Computed values

niobium molybdenum nitride NbMoN [P3m1]; r2SCAN meta-GGA; formation energy -0.51 eV/atom